1. the hcp Ru(0001) / MnP-type PtSi(010) junction, listed from the bottom up, matched at 16:3 surface cells, strained by up to 2.5%, each crystal's close-packed rows turned from the last one's by 8°: PBEsol + spin-orbit coupling + Landauer transport (remark: the same calculation in r2SCAN missed its lab check on sharp joins of pure metals; an idealized interface; a lower structure may exist) specific resistance 2.46 fΩ m², mean electron reflection probability (incident from the lower Ru) 85.1 %, mean electron reflection probability (incident from the upper PtSi) 36.9 %, Landauer conductance per area 0.2477 ×10¹⁵ S/m²
2. C54 TiSi2(001) / one sheet of graphene / bcc Mo(110) junction, listed from the bottom up, matched at 7:28:21 surface cells, strained by up to 2.9%, each crystal's close-packed rows turned from the last one's by 7° then 4°, with a the shortest axis and c the longest, taking the sheet's zigzag rows: PBEsol + Landauer transport (remark: the same calculation in r2SCAN missed its lab check on sharp joins of pure metals; an idealized interface) specific resistance 4.30 fΩ m², mean electron reflection probability (incident from the lower TiSi2) 66.1 %, mean electron reflection probability (incident from the upper Mo) 85.7 %, Landauer conductance per area 0.1763 ×10¹⁵ S/m²
3. (112) symmetric tilt boundary with tilt axis [1-10] in C11b MoSi2: PBEsol + Landauer transport (remark: the same calculation in r2SCAN missed its lab check on pure metals' clean boundaries; sensitive to the cell, as the crystal has few channels) specific resistance 13.6 fΩ m², mean electron reflection probability 66.3 %, Landauer conductance per area 0.04873 ×10¹⁵ S/m²
4. Σ25 (534)[11-2] symmetric tilt grain boundary in CsCl-type RhAl: r2SCAN + Landauer transport (remark: this method missed its lab check on pure metals' clean boundaries) specific resistance 2.97 fΩ m², mean electron reflection probability 55.6 %, Landauer conductance per area 0.1872 ×10¹⁵ S/m²
5. asymmetrical 41° grain boundary (1 0 -1 -2)/(-1 6 -5 -16) of hcp Ru: r2SCAN + Landauer transport (remark: this method missed its lab check) specific resistance 0.696 fΩ m², mean electron reflection probability (incident from the (1 0 -1 -2) grain) 54.7 %, mean electron reflection probability (incident from the (-1 6 -5 -16) grain) 55.2 %, Landauer conductance per area 0.7898 ×10¹⁵ S/m²
6. C54 TiSi2(001) / 7 atomic planes of Ta-terminated rock-salt TaN(111) / C54 TiSi2(001) junction, bottom to top, 3:7:3 surface-cell matching, strain up to 0.4%, close-packed rows rotated by 18° then 18° from one crystal to the next, a < b < c: r2SCAN + Landauer transport (remark: this method missed its lab check on sharp joins of pure metals; an idealized interface; a lower structure may exist) specific resistance 3.91 fΩ m², mean electron reflection probability 67.9 %, Landauer conductance per area 0.1734 ×10¹⁵ S/m²
7. interlayer of oxygen (2.6 atoms/nm²) sandwiched between two (001) surfaces of B20-type CoSi, lower layer first, close-packed rows parallel: LDA + Landauer transport (remark: the same calculation in r2SCAN missed its lab check on sharp joins of pure metals; an idealized interface; may not be converged; sensitive to the cell, as the crystal has few channels; its magnetic state is unsure) specific resistance 21.3 fΩ m², mean electron reflection probability 62.4 %, Landauer conductance per area 0.02934 ×10¹⁵ S/m²
8. D513 Ni2Al3(11-20) / 3 O atoms per nm² / D513 Ni2Al3(11-20) junction, lower layer first, close-packed rows parallel: PBEsol + Landauer transport (remark: the same calculation in r2SCAN missed its lab check on sharp joins of pure metals; an idealized interface) specific resistance 0.782 fΩ m², mean electron reflection probability 31.7 %, Landauer conductance per area 0.4048 ×10¹⁵ S/m²
9. planar fault in IrAl (CsCl prototype, starting configuration 1/2[1 -1 1](2 3 1) APB, resulting shift ≈ [0.28 -0.32 0.39]): r2SCAN + Landauer transport (remark: this method missed its lab check on pure metals' clean boundaries; it slid to another displacement vector as it relaxed; may not be converged) specific resistance 5.23 fΩ m², mean electron reflection probability 62.0 %, Landauer conductance per area 0.1184 ×10¹⁵ S/m²
10. the Σ17 (410)[001] symmetric tilt grain boundary in rock-salt TiC: LAK + Landauer transport (remark: the same calculation in r2SCAN missed its lab check on pure metals' clean boundaries) specific resistance 14.3 fΩ m², mean electron reflection probability 81.9 %, Landauer conductance per area 0.05715 ×10¹⁵ S/m²
11. (41-52) twinning boundary in the WC-type phase of MoP: r2SCAN + Landauer transport (remark: this method missed its lab check on pure metals' clean boundaries) specific resistance 2.72 fΩ m², mean electron reflection probability 63.2 %, Landauer conductance per area 0.2319 ×10¹⁵ S/m²
12. the Σ17 (334)[1-10] symmetric tilt grain boundary in bcc Mo: PBEsol + Landauer transport (remark: the same calculation in r2SCAN missed its lab check) specific resistance 0.701 fΩ m², mean electron reflection probability 46.7 %, Landauer conductance per area 0.6662 ×10¹⁵ S/m²
13. bcc W(110) / 7 atomic planes of N-terminated rock-salt TiN(111) / bcc Mo(110) junction, listed bottom to top, 10:9:10 surface-cell match, strain ≤ 1.1%, close-packed rows parallel: r2SCAN + Landauer transport (remark: this method missed its lab check on sharp joins of pure metals; an idealized interface) specific resistance 2.59 fΩ m², mean electron reflection probability (incident from the lower W) 66.4 %, mean electron reflection probability (incident from the upper Mo) 75.9 %, Landauer conductance per area 0.2749 ×10¹⁵ S/m²
14. extrinsic stacking fault on (1 1 1) with displacement vector 1/6[1 1 -2] on each of two planes in fcc Ir: r2SCAN + Landauer transport (remark: this method missed its lab check) specific resistance 0.107 fΩ m², mean electron reflection probability 16.9 %, Landauer conductance per area 1.577 ×10¹⁵ S/m²
15. asymmetric 46.4° grain boundary (12 -11 5)/(16 -3 -5) (Σ29) in CsCl-type RuAl: PBEsol + Landauer transport (remark: the same calculation in r2SCAN missed its lab check on pure metals' clean boundaries) specific resistance 1.19 fΩ m², mean electron reflection probability (incident from the (12 -11 5) grain) 62.3 %, mean electron reflection probability (incident from the (16 -3 -5) grain) 60.8 %, Landauer conductance per area 0.5165 ×10¹⁵ S/m²
16. fcc Rh(111) / ≈10 Å melt-quenched a-TiN / fcc Rh(111), lowest-energy of 3 small structures, listed bottom→top, close-packed directions aligned, lower and upper leads twinned: r2SCAN + Landauer transport (remark: this method missed its lab check on sharp joins of pure metals; a learned potential made the glass; the film is partly ordered; it has moments that may be an artifact) specific resistance 5.29 fΩ m², mean electron reflection probability 92.2 %, Landauer conductance per area 0.1740 ×10¹⁵ S/m²
17. the Σ43 (335)[1-10] symmetric tilt grain boundary in fcc Ag: r2SCAN + Landauer transport (remark: this method missed its lab check; a lower structure may exist; may depend on the cell's size) specific resistance 0.124 fΩ m², mean electron reflection probability 9.66 %, Landauer conductance per area 0.7818 ×10¹⁵ S/m²
18. bcc Mo(001) / Al-terminated CsCl-type NiAl(001) junction, stacking from bottom to top, 4:5 coincidence cell, strain ≤ 0.8%, close-packed rows rotated by 27° from one crystal to the next: r2SCAN + Landauer transport (remark: this method missed its lab check on sharp joins of pure metals; an idealized interface; it has moments that may be an artifact) specific resistance 1.92 fΩ m², mean electron reflection probability (incident from the lower Mo) 71.2 %, mean electron reflection probability (incident from the upper NiAl) 64.6 %, Landauer conductance per area 0.3534 ×10¹⁵ S/m²
19. the Si-rich antiphase boundary on (0 0 1) with displacement vector 1/3[0 0 -1] in C11b WSi2: PBEsol + spin-orbit coupling + Landauer transport (remark: the same calculation in r2SCAN missed its lab check on pure metals' clean boundaries; sensitive to the cell, as the crystal has few channels) specific resistance 3.33 fΩ m², mean electron reflection probability 32.9 %, Landauer conductance per area 0.09853 ×10¹⁵ S/m²
20. the (40-41) twin boundary in WC-type TaN: LAK + Landauer transport (remark: the same calculation in r2SCAN missed its lab check on pure metals' clean boundaries; a lower structure may exist; sensitive to the cell, as the crystal has few channels) specific resistance 97.8 fΩ m², mean electron reflection probability 73.6 %, Landauer conductance per area 0.007523 ×10¹⁵ S/m²
21. the asymmetric 52.2° grain boundary (3 -4 0)/(2 -11 10) (Σ75) in bcc Nb: r2SCAN + Landauer transport (remark: this method missed its lab check; may depend on the cell's size) specific resistance 0.662 fΩ m², mean electron reflection probability 55.3 %, Landauer conductance per area 0.8361 ×10¹⁵ S/m²
22. Σ3 (55-1)/(117)[1-10] asymmetric tilt grain boundary in rock-salt ZrN: LAK + Landauer transport (remark: the same calculation in r2SCAN missed its lab check on pure metals' clean boundaries; may include another fault beside the boundary; a lower structure may exist) specific resistance 2.09 fΩ m², mean electron reflection probability (incident from the (55-1) grain) 70.6 %, mean electron reflection probability (incident from the (117) grain) 68.8 %, Landauer conductance per area 0.3344 ×10¹⁵ S/m²
23. C54 TiSi2(001) / 7 atomic planes of N-terminated rock-salt TiN(111) / bcc Mo(110) junction, bottom to top, 7:18:20 surface-cell matching, strain up to 3.1%, close-packed rows rotated by 15° then 0° from one crystal to the next, a < b < c: r2SCAN + Landauer transport (remark: this method missed its lab check on sharp joins of pure metals; an idealized interface; may not be converged; a lower structure may exist) specific resistance 3.90 fΩ m², mean electron reflection probability (incident from the lower TiSi2) 63.5 %, mean electron reflection probability (incident from the upper Mo) 83.8 %, Landauer conductance per area 0.1892 ×10¹⁵ S/m²
24. the (30-32)[1-210] symmetric tilt grain boundary in hcp Re: LAK + Landauer transport (remark: the same calculation in r2SCAN missed its lab check) specific resistance 1.25 fΩ m², mean electron reflection probability 57.4 %, Landauer conductance per area 0.4607 ×10¹⁵ S/m²